When the reaction MoO2Br2(g) + 2/9 (CH3)3CNH2(g) → Mo(s) + 8/9 CO2(g) + 1/9 N2(g) + 2 HBr(g) + 2/9 H2O(g) is calculated with rev-vdW-DF2 (remark: this method missed its lab check, putting depositions too far uphill), the E_elec(products) − E_elec(reactants) is 2.00 eV, the thermodynamic driving force as ΔG of reaction at 200 °C, each gas at 1 bar is 0.58 eV, the thermodynamic driving force as ΔG of reaction at 300 °C, each gas at 1 bar is 0.32 eV and the thermodynamic driving force as ΔG of reaction at 400 °C, each gas at 1 bar is 0.07 eV.
When the reaction Rh(acac)(CO)2(g) + 2 Al(CH3)2Cl(g) → RhAl(s) + Al(CH3)Cl2(g) + CH3CCC(CH3)O(g) + C2H2(g) + 3 CO(g) + 4 H2(g) (acac: acetylacetonate) is calculated with optB88-vdW//rev-vdW-DF2 (remark: this method missed its lab check, putting depositions too far uphill), the E_elec(products) − E_elec(reactants) is 6.53 eV, the thermodynamic driving force as ΔG of reaction at 200 °C, each gas at 1 bar is 1.18 eV, the thermodynamic driving force as ΔG of reaction at 300 °C, each gas at 1 bar is 0.26 eV and the thermodynamic driving force as ΔG of reaction at 400 °C, each gas at 1 bar is -0.65 eV.
When the reaction Rh(acac)3(g) + 3/2 SiH4(g) → Rh(s) + 3/2 SiH3OC(CH3)(CHC(CH3)(O))(g) + 3/2 Hacac(g) (Hacac: acetylacetone (enol), acac: acetylacetonate) is calculated with rev-vdW-DF2 (remark: this method missed its lab check, putting depositions too far uphill), the E_elec(products) − E_elec(reactants) is -1.05 eV, the thermodynamic driving force as ΔG of reaction at 200 °C, each gas at 1 bar is -1.72 eV, the thermodynamic driving force as ΔG of reaction at 300 °C, each gas at 1 bar is -1.87 eV and the thermodynamic driving force as ΔG of reaction at 400 °C, each gas at 1 bar is -2.02 eV.
We ran rev-vdW-DF2 on the reaction Ru(cod)(CO)3(g) + 19 N2O(g) → Ru(s) + 11 CO2(g) + 6 H2(g) + 19 N2(g) (cod: 1,5-cyclooctadiene) (remark: this method missed its lab check, putting depositions too far uphill) and found that its E_elec(products) − E_elec(reactants) is -43.40 eV, its thermodynamic driving force as ΔG of reaction at 200 °C, each gas at 1 bar is -55.98 eV, its thermodynamic driving force as ΔG of reaction at 300 °C, each gas at 1 bar is -58.20 eV and its thermodynamic driving force as ΔG of reaction at 400 °C, each gas at 1 bar is -60.46 eV.
When the reaction Rh(s) + Zn(C2H5)2(g) → RhZn(s) + 3/2 C(s) + 5/2 CH4(g) is calculated with optB88-vdW//rev-vdW-DF2 (remark: this method missed its lab check, putting depositions too far uphill), the E_elec(products) − E_elec(reactants) is -3.02 eV, the thermodynamic driving force as ΔG of reaction at 200 °C, each gas at 1 bar is -3.77 eV, the thermodynamic driving force as ΔG of reaction at 300 °C, each gas at 1 bar is -3.90 eV and the thermodynamic driving force as ΔG of reaction at 400 °C, each gas at 1 bar is -4.03 eV.
We ran r2SCAN+rVV10//rev-vdW-DF2 on the reaction 7/12 NbSi2(s) + SiH3N(CH3)2(g) → 1/4 Si3N4(s) + 7/12 NbC(s) + 17/12 SiC(s) + 9/2 H2(g) (remark: not checked against measurements) and found that its E_elec(products) − E_elec(reactants) is -1.75 eV, its thermodynamic driving force as ΔG of reaction at 200 °C, each gas at 1 bar is -4.05 eV, its thermodynamic driving force as ΔG of reaction at 300 °C, each gas at 1 bar is -4.38 eV and its thermodynamic driving force as ΔG of reaction at 400 °C, each gas at 1 bar is -4.72 eV.
When the reaction Ti(N(CH3)2)2Cl2(g) + 13 AlH(CH3)2(g) → Al3Ti(s) + 2 Al(N(CH3)2)(CH3)2(g) + 6 Al(CH3)3(g) + 2 Al(CH3)2Cl(g) + 13/2 H2(g) is calculated with r2SCAN+rVV10//rev-vdW-DF2 (remark: this method missed its lab check, putting depositions too far uphill), the E_elec(products) − E_elec(reactants) is -7.57 eV, the thermodynamic driving force as ΔG of reaction at 200 °C, each gas at 1 bar is -7.36 eV, the thermodynamic driving force as ΔG of reaction at 300 °C, each gas at 1 bar is -7.38 eV and the thermodynamic driving force as ΔG of reaction at 400 °C, each gas at 1 bar is -7.39 eV.
When the overall reaction Ti(CH₃)Cl₃ (g) + 6SiHCl₃ (g) → TiSi₂ (s) + SiCl₃CH₃ (g) + 3SiCl₄ (g) + 6HCl (g) is calculated with RPBE//rev-vdW-DF2 (remark: this method missed its lab check, putting depositions too far uphill), the E_elec(products) − E_elec(reactants) is 3.89 eV, the thermodynamic driving force as ΔG of reaction at 200 °C, each gas at 1 bar is 2.46 eV, the thermodynamic driving force as ΔG of reaction at 300 °C, each gas at 1 bar is 2.18 eV and the thermodynamic driving force as ΔG of reaction at 400 °C, each gas at 1 bar is 1.89 eV.
When the reaction NbH3Cp2(g) + 2 Si2H6(g) → NbSi2(s) + 2 cyclo[CH(SiH3)CHCHCHCH](g) + 9/2 H2(g) is calculated with rev-vdW-DF2 (remark: this method missed its lab check, putting depositions too far uphill), the E_elec(products) − E_elec(reactants) is -1.07 eV, the thermodynamic driving force as ΔG of reaction at 200 °C, each gas at 1 bar is -3.14 eV, the thermodynamic driving force as ΔG of reaction at 300 °C, each gas at 1 bar is -3.54 eV and the thermodynamic driving force as ΔG of reaction at 400 °C, each gas at 1 bar is -3.94 eV.
When the reaction Ru(acac)2(CO)2(g) + 1/2 Si2H6(g) → RuSi(s) + 2 CH3CHO(g) + 2 C2H4(g) + 4 CO(g) + 1/2 H2(g) (acac: acetylacetonate) is calculated with r2SCAN+rVV10//rev-vdW-DF2 (remark: this method missed its lab check, putting depositions too far uphill), the E_elec(products) − E_elec(reactants) is 5.49 eV, the thermodynamic driving force as ΔG of reaction at 200 °C, each gas at 1 bar is -0.19 eV, the thermodynamic driving force as ΔG of reaction at 300 °C, each gas at 1 bar is -1.27 eV and the thermodynamic driving force as ΔG of reaction at 400 °C, each gas at 1 bar is -2.34 eV.
We ran rev-vdW-DF2 on the heterogeneous reaction Ni(PF₃)₄(gas) + SiH₄(gas) → NiSi(solid) + 4 PF₃(gas) + 2 H₂(gas) (remark: this method missed its lab check, putting depositions too far uphill) and found that its E_elec(products) − E_elec(reactants) is 0.70 eV, its thermodynamic driving force as ΔG of reaction at 200 °C, each gas at 1 bar is -2.32 eV, its thermodynamic driving force as ΔG of reaction at 300 °C, each gas at 1 bar is -2.88 eV and its thermodynamic driving force as ΔG of reaction at 400 °C, each gas at 1 bar is -3.44 eV.
We ran r2SCAN+rVV10//rev-vdW-DF2 on the reaction 3/4 RhSi(s) + SiHCl3(g) → 1/4 Rh3Si4(s) + 3/4 SiCl4(g) + 1/2 H2(g) (remark: not checked against measurements) and found that its E_elec(products) − E_elec(reactants) is -0.02 eV, its thermodynamic driving force as ΔG of reaction at 200 °C, each gas at 1 bar is -0.09 eV, its thermodynamic driving force as ΔG of reaction at 300 °C, each gas at 1 bar is -0.10 eV and its thermodynamic driving force as ΔG of reaction at 400 °C, each gas at 1 bar is -0.11 eV.
We ran r2SCAN+rVV10//rev-vdW-DF2 on the deposition of PtSi(s) from PtF₆(g) and 5/6 Si₃H₈(g), releasing 3/2 SiF₄(g) and 10/3 H₂(g) (remark: this method missed its lab check, putting depositions too far uphill) and found that its E_elec(products) − E_elec(reactants) is -18.78 eV, its thermodynamic driving force as ΔG of reaction at 200 °C, each gas at 1 bar is -20.22 eV, its thermodynamic driving force as ΔG of reaction at 300 °C, each gas at 1 bar is -20.50 eV and its thermodynamic driving force as ΔG of reaction at 400 °C, each gas at 1 bar is -20.77 eV.
We ran rev-vdW-DF2 on the reaction 3 Mo(CO)6(g) + SiH3N(CH3)2(g) → Mo3Si(s) + CH3NCH2(g) + 18 CO(g) + 2 H2(g) (remark: this method missed its lab check, putting depositions too far uphill) and found that its E_elec(products) − E_elec(reactants) is 15.28 eV, its thermodynamic driving force as ΔG of reaction at 200 °C, each gas at 1 bar is 2.66 eV, its thermodynamic driving force as ΔG of reaction at 300 °C, each gas at 1 bar is 0.28 eV and its thermodynamic driving force as ΔG of reaction at 400 °C, each gas at 1 bar is -2.06 eV.
We ran r2SCAN+rVV10//rev-vdW-DF2 on the reaction IrCl(CO)3(g) + 1/6 (CH3)2NNH2(g) → Ir(s) + 1/3 HCN(g) + 3 CO(g) + HCl(g) (remark: this method missed its lab check, putting depositions too far uphill) and found that its E_elec(products) − E_elec(reactants) is 2.59 eV, its thermodynamic driving force as ΔG of reaction at 200 °C, each gas at 1 bar is 0.25 eV, its thermodynamic driving force as ΔG of reaction at 300 °C, each gas at 1 bar is -0.18 eV and its thermodynamic driving force as ΔG of reaction at 400 °C, each gas at 1 bar is -0.61 eV.
When the reaction Co(EtCp)2(g) + 5 H2(g) → Co(s) + 7 C2H4(g) is calculated with RPBE//rev-vdW-DF2 (remark: this method missed its lab check, putting depositions too far uphill), the E_elec(products) − E_elec(reactants) is 0.42 eV, the thermodynamic driving force as ΔG of reaction at 200 °C, each gas at 1 bar is -0.74 eV, the thermodynamic driving force as ΔG of reaction at 300 °C, each gas at 1 bar is -1.08 eV and the thermodynamic driving force as ΔG of reaction at 400 °C, each gas at 1 bar is -1.40 eV.
We ran r2SCAN+rVV10//rev-vdW-DF2 on the reaction CoCp(CO)2(g) + 2 SiH3CH3(g) → CoSi2(s) + 7/2 C2H2(g) + 2 CO(g) + 5 H2(g) (remark: this method missed its lab check, putting depositions too far uphill) and found that its E_elec(products) − E_elec(reactants) is 9.96 eV, its thermodynamic driving force as ΔG of reaction at 200 °C, each gas at 1 bar is 4.37 eV, its thermodynamic driving force as ΔG of reaction at 300 °C, each gas at 1 bar is 3.39 eV and its thermodynamic driving force as ΔG of reaction at 400 °C, each gas at 1 bar is 2.39 eV.
We ran RPBE//rev-vdW-DF2 on the reaction MoI4(g) + 3 SiH3CH3(g) → MoSi2(s) + SiI4(g) + 9/2 H2(g) + 3 CH3(g) (remark: this method missed its lab check, putting depositions too far uphill) and found that its E_elec(products) − E_elec(reactants) is 3.56 eV, its thermodynamic driving force as ΔG of reaction at 200 °C, each gas at 1 bar is 0.74 eV, its thermodynamic driving force as ΔG of reaction at 300 °C, each gas at 1 bar is 0.25 eV and its thermodynamic driving force as ΔG of reaction at 400 °C, each gas at 1 bar is -0.25 eV.
We ran RPBE//rev-vdW-DF2 on the reaction Ni(CH2CHCH2)Cp(g) + 13/5 Al(C2H5)3(g) → NiAl(s) + 8/5 Al(C2H5)2Cp(g) + 23/5 C2H4(g) + 33/10 H2(g) (remark: this method missed its lab check, putting depositions too far uphill) and found that its E_elec(products) − E_elec(reactants) is 1.95 eV, its thermodynamic driving force as ΔG of reaction at 200 °C, each gas at 1 bar is -2.32 eV, its thermodynamic driving force as ΔG of reaction at 300 °C, each gas at 1 bar is -3.04 eV and its thermodynamic driving force as ΔG of reaction at 400 °C, each gas at 1 bar is -3.77 eV.
We ran RPBE//rev-vdW-DF2 on the reaction NiSi(s) + SiH4(g) → NiSi2(s) + 2 H2(g) (remark: not checked against measurements) and found that its E_elec(products) − E_elec(reactants) is -0.02 eV, its thermodynamic driving force as ΔG of reaction at 200 °C, each gas at 1 bar is -0.54 eV, its thermodynamic driving force as ΔG of reaction at 300 °C, each gas at 1 bar is -0.64 eV and its thermodynamic driving force as ΔG of reaction at 400 °C, each gas at 1 bar is -0.74 eV.